Simulation summary

Crystal  Method  Cell parameter a [Å]  Unit cell dimension c [Å]  lab value
scheelite-type strontium molybdate  DFT (LDA)  5.316  11.643  a = 5.36, c = 11.94 Å (scheelite)